DFT results

formula  functional  remark  E_segr vs the same defect in bulk CoSi₂ (<0 = bound) [eV]
diffusion of the Si self-interstitial along the Σ9 (221)[1-10] symmetric tilt grain boundary in fluorite CoSi2  RPBE  not checked against measurements; the defect's lowest form includes an antisite, and might come apart  -0.54